Calculated properties

| formula | space group | system | functional | remark | result |
|---|---|---|---|---|---|
| Al5As3Se3 | Pmm2, orthorhombic | - | full matrix elements in PBEsol, on HSE06's bands | - | electron mobility calculated with full electron–phonon matrix elements 190 cm² V⁻¹ s⁻¹; full-matrix-element hole mobility 8 cm² V⁻¹ s⁻¹ |
| ScNaTe2 | R-3m, rhombohedral | - | full matrix elements in PBEsol, on HSE06's bands | - | electron mobility calculated with full electron–phonon matrix elements 50 cm² V⁻¹ s⁻¹ |
| CaP | P-62m, hexagonal | - | full matrix elements in PBEsol, on HSE06's bands | - | electron mobility calculated with full electron–phonon matrix elements 93 cm² V⁻¹ s⁻¹; full-matrix-element hole mobility 87 cm² V⁻¹ s⁻¹ |
| SnAg2Rb2Te4 | Fmm2, orthorhombic | - | full matrix elements in PBEsol, on HSE06's bands | - | electron mobility calculated with full electron–phonon matrix elements 110 cm² V⁻¹ s⁻¹; full-matrix-element hole mobility 50 cm² V⁻¹ s⁻¹ |
| alpha-LiAlO2 | R-3m | - | full matrix elements in PBEsol, on HSE06's bands | - | electron mobility calculated with full electron–phonon matrix elements 150 cm² V⁻¹ s⁻¹ |
| Ga3CuP2Se2 | Fmm2, orthorhombic | carriers: electrons | full matrix elements in PBEsol, on HSE06's bands | - | electron mobility calculated with full electron–phonon matrix elements 970 cm² V⁻¹ s⁻¹ |
| tetragonal GaAgS2 | - | - | full matrix elements in PBEsol, on HSE06's bands | - | electron mobility calculated with full electron–phonon matrix elements 480 cm² V⁻¹ s⁻¹ |
| CdSc2S4 | Fd-3m | carriers: electrons | full matrix elements in PBEsol, on HSE06's bands | - | electron mobility calculated with full electron–phonon matrix elements 180 cm² V⁻¹ s⁻¹ |
| CuK2P | Cmcm, orthorhombic | - | full matrix elements in PBEsol, on HSE06's bands | - | electron mobility calculated with full electron–phonon matrix elements 58 cm² V⁻¹ s⁻¹ |
| HfMgN2 | I4_1/amd, tetragonal | - | full matrix elements in PBEsol, on HSE06's bands | - | electron mobility calculated with full electron–phonon matrix elements 490 cm² V⁻¹ s⁻¹ |
| HgBaO2 | R-3m, rhombohedral | - | full matrix elements in PBEsol, on HSE06's bands | - | electron mobility calculated with full electron–phonon matrix elements 15 cm² V⁻¹ s⁻¹ |
| BaZnOTe | P63mc | - | full matrix elements in PBEsol, on HSE06's bands | - | electron mobility calculated with full electron–phonon matrix elements 180 cm² V⁻¹ s⁻¹; full-matrix-element hole mobility 48 cm² V⁻¹ s⁻¹ |
| cubic spinel In2CdO4 | - | - | full matrix elements in PBEsol, on HSE06's bands | - | electron mobility calculated with full electron–phonon matrix elements 380 cm² V⁻¹ s⁻¹ |
| BeHgSe2 | I-42d, tetragonal | - | full matrix elements in PBEsol, on HSE06's bands | - | electron mobility calculated with full electron–phonon matrix elements 420 cm² V⁻¹ s⁻¹ |
| chalcopyrite BeSnAs2 | I-42d | - | full matrix elements in PBEsol, on HSE06's bands | - | electron mobility calculated with full electron–phonon matrix elements 340 cm² V⁻¹ s⁻¹; full-matrix-element hole mobility 710 cm² V⁻¹ s⁻¹ |
| AlAgCs2Cl6 | Fm-3m, cubic | carriers: both | full matrix elements in PBEsol, on HSE06's bands | - | electron mobility calculated with full electron–phonon matrix elements 37 cm² V⁻¹ s⁻¹; full-matrix-element hole mobility 1 cm² V⁻¹ s⁻¹ |
| scheelite WSrO4 | I4_1/a, tetragonal | carriers: electrons | full matrix elements in PBEsol, on HSE06's bands | - | electron mobility calculated with full electron–phonon matrix elements 2 cm² V⁻¹ s⁻¹ |
| PtS2 | R-3m, rhombohedral | - | full matrix elements in PBEsol, on HSE06's bands | - | electron mobility calculated with full electron–phonon matrix elements 160 cm² V⁻¹ s⁻¹ |
| SnSr2Se2S2 | Ama2, orthorhombic | - | full matrix elements in PBEsol, on HSE06's bands | - | electron mobility calculated with full electron–phonon matrix elements 58 cm² V⁻¹ s⁻¹; full-matrix-element hole mobility 7 cm² V⁻¹ s⁻¹ |
| ZnBaO2 | P3_121, trigonal | - | full matrix elements in PBEsol, on HSE06's bands | - | electron mobility calculated with full electron–phonon matrix elements 65 cm² V⁻¹ s⁻¹ |
| CaIr2P2 | P3221 | - | full matrix elements in PBEsol, on HSE06's bands | not converged | electron mobility calculated with full electron–phonon matrix elements 52 cm² V⁻¹ s⁻¹; full-matrix-element hole mobility 58 cm² V⁻¹ s⁻¹ |
| Ca2GeSe2S2 | Ama2 | - | full matrix elements in PBEsol, on HSE06's bands | - | electron mobility calculated with full electron–phonon matrix elements 48 cm² V⁻¹ s⁻¹; full-matrix-element hole mobility 14 cm² V⁻¹ s⁻¹ |
| zinc blende AlAs | F-43m, cubic | - | full matrix elements in PBEsol, on HSE06's bands | - | electron mobility calculated with full electron–phonon matrix elements 500 cm² V⁻¹ s⁻¹; full-matrix-element hole mobility 210 cm² V⁻¹ s⁻¹ |
| Be2TeS | I-42d | - | full matrix elements in PBEsol, on HSE06's bands | - | electron mobility calculated with full electron–phonon matrix elements 540 cm² V⁻¹ s⁻¹; full-matrix-element hole mobility 220 cm² V⁻¹ s⁻¹ |
| corundum-type In2O3 | - | - | full matrix elements in PBEsol, on HSE06's bands | - | electron mobility calculated with full electron–phonon matrix elements 490 cm² V⁻¹ s⁻¹; full-matrix-element hole mobility 4 cm² V⁻¹ s⁻¹ |
| zircon-type ZrSiO4 | - | carriers: electrons | full matrix elements in PBEsol, on HSE06's bands | - | electron mobility calculated with full electron–phonon matrix elements 5 cm² V⁻¹ s⁻¹ |
| AlGeO3 | P-31m, trigonal | - | full matrix elements in PBEsol, on HSE06's bands | - | electron mobility calculated with full electron–phonon matrix elements 160 cm² V⁻¹ s⁻¹ |
| GaCu2BSe4 | I-4, tetragonal | - | full matrix elements in PBEsol, on HSE06's bands | - | electron mobility calculated with full electron–phonon matrix elements 1400 cm² V⁻¹ s⁻¹ |
| ZnAlPS | R3m | - | full matrix elements in PBEsol, on HSE06's bands | - | electron mobility calculated with full electron–phonon matrix elements 210 cm² V⁻¹ s⁻¹ |
| CuMg2AlSe4 | I-4 | carriers: electrons | full matrix elements in PBEsol, on HSE06's bands | - | electron mobility calculated with full electron–phonon matrix elements 560 cm² V⁻¹ s⁻¹ |
| Mg2BaP2 | P-3m1, trigonal | - | full matrix elements in PBEsol, on HSE06's bands | - | electron mobility calculated with full electron–phonon matrix elements 79 cm² V⁻¹ s⁻¹; full-matrix-element hole mobility 43 cm² V⁻¹ s⁻¹ |
| 3R-ZrCl2 | R3m, rhombohedral | - | full matrix elements in PBEsol, on HSE06's bands | - | electron mobility calculated with full electron–phonon matrix elements 97 cm² V⁻¹ s⁻¹ |